Calculated properties

## amorphous InGaO_x (In/Ga = 1/5), Ga atom (bonded to 4 O at 1.81 to 1.88 Å) (the higher in coupling of 2 such), quenched sample no. 8, free of defects
HSE06 on r2SCAN geometries results
remark: such values missed their lab check; a learned potential made the glass
⁷¹Ga QCC (C_Q): 17.8 MHz